According to scalar-relativistic r²SCAN, an isolated neutral Ni–Zn atom pair (lowest electronic state found, classical scattering, repulsive part of the potential, Zn projectile on a stationary Ni target, lab-frame energy) (remark: not checked against measurements) has a cross-section for nuclear stopping at an energy of 211 eV of 367 eV Å², a cross-section for nuclear stopping at an energy of 634 eV of 689 eV Å², a cross-section for nuclear stopping at an energy of 2114 eV of 1210 eV Å² and a cross-section for nuclear stopping at an energy of 6342 eV of 1870 eV Å².

According to scalar-relativistic r²SCAN, an isolated neutral Cr–Ga atom pair (lowest electronic state found, classical scattering, repulsive part of the potential, Ga projectile on a stationary Cr target, lab-frame energy) (remark: not checked against measurements) has a cross-section for nuclear stopping at an energy of 234 eV of 412 eV Å², a cross-section for nuclear stopping at an energy of 702 eV of 743 eV Å², a cross-section for nuclear stopping at an energy of 2341 eV of 1260 eV Å² and a cross-section for nuclear stopping at an energy of 7023 eV of 1960 eV Å².

According to scalar-relativistic r²SCAN, an isolated neutral Mg–Sn atom pair (lowest electronic state found, classical scattering, repulsive part of the potential, Sn projectile on a stationary Mg target, lab-frame energy) (remark: not checked against measurements) has a cross-section for nuclear stopping at an energy of 588 eV of 624 eV Å², a cross-section for nuclear stopping at an energy of 1765 eV of 1130 eV Å², a cross-section for nuclear stopping at an energy of 5884 eV of 1860 eV Å² and a cross-section for nuclear stopping at an energy of 17653 eV of 2640 eV Å².

At the scalar-relativistic r²SCAN level, an isolated pair of neutral He and Ca atoms (lowest electronic state found, classical scattering by the repulsive part of the potential, Ca striking He at rest, by laboratory energy) (remark: not checked against measurements) shows a cross-section for nuclear stopping at an energy of 1101 eV of 239 eV Å², a cross-section for nuclear stopping at an energy of 3304 eV of 319 eV Å², a cross-section for nuclear stopping at an energy of 11013 eV of 376 eV Å² and a cross-section for nuclear stopping at an energy of 33039 eV of 338 eV Å².

At the scalar-relativistic r²SCAN level, an isolated neutral Nb–Tl atom pair (lowest electronic state found, classical scattering, repulsive part of the potential, Nb projectile on a stationary Tl target, lab-frame energy) (remark: not checked against measurements) shows a cross-section for nuclear stopping at an energy of 145 eV of 352 eV Å², a cross-section for nuclear stopping at an energy of 436 eV of 672 eV Å², a cross-section for nuclear stopping at an energy of 1455 eV of 1290 eV Å² and a cross-section for nuclear stopping at an energy of 4364 eV of 2150 eV Å².

At the scalar-relativistic r²SCAN level, an isolated neutral Os–Pb atom pair (lowest electronic state found, classical scattering, repulsive part of the potential, Os projectile on a stationary Pb target, lab-frame energy) (remark: not checked against measurements) shows a cross-section for nuclear stopping at an energy of 192 eV of 574 eV Å², a cross-section for nuclear stopping at an energy of 575 eV of 1140 eV Å², a cross-section for nuclear stopping at an energy of 1918 eV of 2240 eV Å² and a cross-section for nuclear stopping at an energy of 5754 eV of 3910 eV Å².

At the scalar-relativistic r²SCAN level, an isolated neutral Zn–Cs atom pair (lowest electronic state found, classical scattering, repulsive part of the potential, Cs projectile on a stationary Zn target, lab-frame energy) (remark: not checked against measurements) shows a cross-section for nuclear stopping at an energy of 303 eV of 627 eV Å², a cross-section for nuclear stopping at an energy of 910 eV of 1170 eV Å², a cross-section for nuclear stopping at an energy of 3033 eV of 2190 eV Å² and a cross-section for nuclear stopping at an energy of 9098 eV of 3460 eV Å².

At the scalar-relativistic r²SCAN level, an isolated neutral Li–Sc atom pair (lowest electronic state found, classical scattering, repulsive part of the potential, Sc projectile on a stationary Li target, lab-frame energy) (remark: not checked against measurements) shows a cross-section for nuclear stopping at an energy of 748 eV of 287 eV Å², a cross-section for nuclear stopping at an energy of 2243 eV of 394 eV Å², a cross-section for nuclear stopping at an energy of 7478 eV of 506 eV Å² and a cross-section for nuclear stopping at an energy of 22433 eV of 519 eV Å².

According to scalar-relativistic r²SCAN, an isolated neutral Sc–Rb atom pair (lowest electronic state found, classical scattering, repulsive part of the potential, Rb projectile on a stationary Sc target, lab-frame energy) (remark: not checked against measurements) has a cross-section for nuclear stopping at an energy of 290 eV of 571 eV Å², a cross-section for nuclear stopping at an energy of 870 eV of 1000 eV Å², a cross-section for nuclear stopping at an energy of 2901 eV of 1650 eV Å² and a cross-section for nuclear stopping at an energy of 8703 eV of 2380 eV Å².

At the scalar-relativistic r²SCAN level, an isolated neutral Ge–Y atom pair (lowest electronic state found, classical scattering, repulsive part of the potential, Y projectile on a stationary Ge target, lab-frame energy) (remark: not checked against measurements) shows a cross-section for nuclear stopping at an energy of 222 eV of 486 eV Å², a cross-section for nuclear stopping at an energy of 667 eV of 886 eV Å², a cross-section for nuclear stopping at an energy of 2224 eV of 1590 eV Å² and a cross-section for nuclear stopping at an energy of 6672 eV of 2530 eV Å².

According to scalar-relativistic r²SCAN, an isolated neutral Ne–Kr atom pair (lowest electronic state found, classical scattering, repulsive part of the potential, Ne projectile on a stationary Kr target, lab-frame energy) (remark: this method missed its lab check on noble gases' repulsion below 80 eV) has a cross-section for nuclear stopping at an energy of 124 eV of 119 eV Å², a cross-section for nuclear stopping at an energy of 372 eV of 203 eV Å², a cross-section for nuclear stopping at an energy of 1241 eV of 331 eV Å² and a cross-section for nuclear stopping at an energy of 3722 eV of 445 eV Å².

According to scalar-relativistic r²SCAN, an isolated neutral K–Ir atom pair (lowest electronic state found, classical scattering, repulsive part of the potential, K projectile on a stationary Ir target, lab-frame energy) (remark: not checked against measurements) has a cross-section for nuclear stopping at an energy of 120 eV of 140 eV Å², a cross-section for nuclear stopping at an energy of 361 eV of 268 eV Å², a cross-section for nuclear stopping at an energy of 1203 eV of 500 eV Å² and a cross-section for nuclear stopping at an energy of 3610 eV of 783 eV Å².

According to scalar-relativistic r²SCAN, an isolated pair of neutral Co and Sb atoms (lowest electronic state found, classical scattering by the repulsive part of the potential, Co striking Sb at rest, by laboratory energy) (remark: not checked against measurements) has a cross-section for nuclear stopping at an energy of 148 eV of 285 eV Å², a cross-section for nuclear stopping at an energy of 445 eV of 544 eV Å², a cross-section for nuclear stopping at an energy of 1484 eV of 973 eV Å² and a cross-section for nuclear stopping at an energy of 4452 eV of 1560 eV Å².

At the scalar-relativistic r²SCAN level, an isolated neutral F–Rb atom pair (lowest electronic state found, classical scattering, repulsive part of the potential, F projectile on a stationary Rb target, lab-frame energy) (remark: not checked against measurements) shows a cross-section for nuclear stopping at an energy of 122 eV of 100 eV Å², a cross-section for nuclear stopping at an energy of 367 eV of 181 eV Å², a cross-section for nuclear stopping at an energy of 1222 eV of 295 eV Å² and a cross-section for nuclear stopping at an energy of 3667 eV of 396 eV Å².

At the scalar-relativistic r²SCAN level, an isolated neutral Ar–Ta atom pair (lowest electronic state found, classical scattering, repulsive part of the potential, Ar projectile on a stationary Ta target, lab-frame energy) (remark: not checked against measurements) shows a cross-section for nuclear stopping at an energy of 122 eV of 156 eV Å², a cross-section for nuclear stopping at an energy of 366 eV of 284 eV Å², a cross-section for nuclear stopping at an energy of 1221 eV of 503 eV Å² and a cross-section for nuclear stopping at an energy of 3662 eV of 779 eV Å².

At the scalar-relativistic r²SCAN level, an isolated neutral Ru–In atom pair (lowest electronic state found, classical scattering, repulsive part of the potential, In projectile on a stationary Ru target, lab-frame energy) (remark: not checked against measurements) shows a cross-section for nuclear stopping at an energy of 214 eV of 553 eV Å², a cross-section for nuclear stopping at an energy of 641 eV of 1060 eV Å², a cross-section for nuclear stopping at an energy of 2136 eV of 1980 eV Å² and a cross-section for nuclear stopping at an energy of 6408 eV of 3280 eV Å².

According to scalar-relativistic r²SCAN, an isolated neutral As–As atom pair (lowest electronic state found, classical scattering by the repulsive part of the potential, As striking As at rest, by laboratory energy) (remark: not checked against measurements) has a cross-section for nuclear stopping at an energy of 200 eV of 391 eV Å², a cross-section for nuclear stopping at an energy of 600 eV of 731 eV Å², a cross-section for nuclear stopping at an energy of 2000 eV of 1370 eV Å² and a cross-section for nuclear stopping at an energy of 6000 eV of 2130 eV Å².

According to scalar-relativistic r²SCAN, an isolated neutral Sb–Tl atom pair (lowest electronic state found, classical scattering, repulsive part of the potential, Tl projectile on a stationary Sb target, lab-frame energy) (remark: not checked against measurements) has a cross-section for nuclear stopping at an energy of 268 eV of 736 eV Å², a cross-section for nuclear stopping at an energy of 804 eV of 1470 eV Å², a cross-section for nuclear stopping at an energy of 2679 eV of 2870 eV Å² and a cross-section for nuclear stopping at an energy of 8036 eV of 4820 eV Å².

At the scalar-relativistic r²SCAN level, an isolated neutral Sr–I atom pair (lowest electronic state found, classical scattering, repulsive part of the potential, Sr projectile on a stationary I target, lab-frame energy) (remark: not checked against measurements) shows a cross-section for nuclear stopping at an energy of 169 eV of 486 eV Å², a cross-section for nuclear stopping at an energy of 507 eV of 870 eV Å², a cross-section for nuclear stopping at an energy of 1690 eV of 1550 eV Å² and a cross-section for nuclear stopping at an energy of 5071 eV of 2450 eV Å².

According to scalar-relativistic r²SCAN, an isolated neutral Rh–Ag atom pair (lowest electronic state found, classical scattering, repulsive part of the potential, Rh projectile on a stationary Ag target, lab-frame energy) (remark: not checked against measurements) has a cross-section for nuclear stopping at an energy of 195 eV of 485 eV Å², a cross-section for nuclear stopping at an energy of 586 eV of 935 eV Å², a cross-section for nuclear stopping at an energy of 1954 eV of 1790 eV Å² and a cross-section for nuclear stopping at an energy of 5862 eV of 2980 eV Å².

According to scalar-relativistic r²SCAN, an isolated neutral He–Co atom pair (lowest electronic state found, classical scattering, repulsive part of the potential, He projectile on a stationary Co target, lab-frame energy) (remark: not checked against measurements) has a cross-section for nuclear stopping at an energy of 107 eV of 14.3 eV Å², a cross-section for nuclear stopping at an energy of 320 eV of 21.0 eV Å², a cross-section for nuclear stopping at an energy of 1068 eV of 28.2 eV Å² and a cross-section for nuclear stopping at an energy of 3204 eV of 29.6 eV Å².

According to scalar-relativistic r²SCAN, an isolated neutral Rb–Pd atom pair (lowest electronic state found, classical scattering, repulsive part of the potential, Rb projectile on a stationary Pd target, lab-frame energy) (remark: not checked against measurements) has a cross-section for nuclear stopping at an energy of 180 eV of 413 eV Å², a cross-section for nuclear stopping at an energy of 541 eV of 808 eV Å², a cross-section for nuclear stopping at an energy of 1803 eV of 1530 eV Å² and a cross-section for nuclear stopping at an energy of 5409 eV of 2400 eV Å².

According to scalar-relativistic r²SCAN, an isolated pair of neutral C and Pd atoms (lowest electronic state found, classical scattering by the repulsive part of the potential, C striking Pd at rest, by laboratory energy) (remark: not checked against measurements) has a cross-section for nuclear stopping at an energy of 111 eV of 47.2 eV Å², a cross-section for nuclear stopping at an energy of 334 eV of 87.6 eV Å², a cross-section for nuclear stopping at an energy of 1113 eV of 143 eV Å² and a cross-section for nuclear stopping at an energy of 3339 eV of 189 eV Å².

At the scalar-relativistic r²SCAN level, an isolated neutral Cr–Pb atom pair (lowest electronic state found, classical scattering, repulsive part of the potential, Cr projectile on a stationary Pb target, lab-frame energy) (remark: not checked against measurements) shows a cross-section for nuclear stopping at an energy of 125 eV of 198 eV Å², a cross-section for nuclear stopping at an energy of 375 eV of 365 eV Å², a cross-section for nuclear stopping at an energy of 1251 eV of 661 eV Å² and a cross-section for nuclear stopping at an energy of 3753 eV of 1080 eV Å².

According to scalar-relativistic r²SCAN, an isolated neutral Cd–Cs atom pair (lowest electronic state found, classical scattering, repulsive part of the potential, Cs projectile on a stationary Cd target, lab-frame energy) (remark: not checked against measurements) has a cross-section for nuclear stopping at an energy of 218 eV of 619 eV Å², a cross-section for nuclear stopping at an energy of 655 eV of 1190 eV Å², a cross-section for nuclear stopping at an energy of 2182 eV of 2260 eV Å² and a cross-section for nuclear stopping at an energy of 6547 eV of 3630 eV Å².

At the scalar-relativistic r²SCAN level, an isolated neutral F–Au atom pair (lowest electronic state found, classical scattering, repulsive part of the potential, F projectile on a stationary Au target, lab-frame energy) (remark: not checked against measurements) shows a cross-section for nuclear stopping at an energy of 110 eV of 56.3 eV Å², a cross-section for nuclear stopping at an energy of 329 eV of 105 eV Å², a cross-section for nuclear stopping at an energy of 1096 eV of 182 eV Å² and a cross-section for nuclear stopping at an energy of 3289 eV of 270 eV Å².

At the scalar-relativistic r²SCAN level, an isolated neutral B–Pt atom pair (lowest electronic state found, classical scattering, repulsive part of the potential, B projectile on a stationary Pt target, lab-frame energy) (remark: not checked against measurements) shows a cross-section for nuclear stopping at an energy of 106 eV of 26.4 eV Å², a cross-section for nuclear stopping at an energy of 317 eV of 48.1 eV Å², a cross-section for nuclear stopping at an energy of 1055 eV of 77.9 eV Å² and a cross-section for nuclear stopping at an energy of 3166 eV of 107 eV Å².

At the scalar-relativistic r²SCAN level, an isolated pair of neutral He and In atoms (lowest electronic state found, classical scattering by the repulsive part of the potential, He striking In at rest, by laboratory energy) (remark: not checked against measurements) shows a cross-section for nuclear stopping at an energy of 103 eV of 11.7 eV Å², a cross-section for nuclear stopping at an energy of 310 eV of 17.2 eV Å², a cross-section for nuclear stopping at an energy of 1035 eV of 23.7 eV Å² and a cross-section for nuclear stopping at an energy of 3105 eV of 26.2 eV Å².

According to scalar-relativistic r²SCAN, an isolated pair of neutral Cu and Zr atoms (lowest electronic state found, classical scattering by the repulsive part of the potential, Zr striking Cu at rest, by laboratory energy) (remark: not checked against measurements) has a cross-section for nuclear stopping at an energy of 244 eV of 451 eV Å², a cross-section for nuclear stopping at an energy of 731 eV of 856 eV Å², a cross-section for nuclear stopping at an energy of 2436 eV of 1620 eV Å² and a cross-section for nuclear stopping at an energy of 7307 eV of 2600 eV Å².

According to scalar-relativistic r²SCAN, an isolated neutral Mn–Xe atom pair (lowest electronic state found, classical scattering, repulsive part of the potential, Mn projectile on a stationary Xe target, lab-frame energy) (remark: not checked against measurements) has a cross-section for nuclear stopping at an energy of 142 eV of 274 eV Å², a cross-section for nuclear stopping at an energy of 426 eV of 505 eV Å², a cross-section for nuclear stopping at an energy of 1418 eV of 889 eV Å² and a cross-section for nuclear stopping at an energy of 4255 eV of 1400 eV Å².

At the scalar-relativistic r²SCAN level, an isolated pair of neutral H and Pb atoms (lowest electronic state found, classical scattering by the repulsive part of the potential, Pb striking H at rest, by laboratory energy) (remark: not checked against measurements) shows a cross-section for nuclear stopping at an energy of 20656 eV of 258 eV Å², a cross-section for nuclear stopping at an energy of 61967 eV of 379 eV Å², a cross-section for nuclear stopping at an energy of 206556 eV of 490 eV Å² and a cross-section for nuclear stopping at an energy of 619667 eV of 535 eV Å².

According to scalar-relativistic r²SCAN, an isolated neutral Mg–V atom pair (lowest electronic state found, classical scattering, repulsive part of the potential, Mg projectile on a stationary V target, lab-frame energy) (remark: not checked against measurements) has a cross-section for nuclear stopping at an energy of 148 eV of 196 eV Å², a cross-section for nuclear stopping at an energy of 443 eV of 317 eV Å², a cross-section for nuclear stopping at an energy of 1477 eV of 472 eV Å² and a cross-section for nuclear stopping at an energy of 4431 eV of 635 eV Å².